Calculated properties

Li4H2O2BrCl in Pm
functional: PBEsol
total (electronic + ionic) dielectric constant: 13

C11b AlCr2 in I4/mmm, under biaxial strain of +1.6% in the (110) plane, other dimensions fixed
functional: HISS
computed band-gap energy: 0.0 eV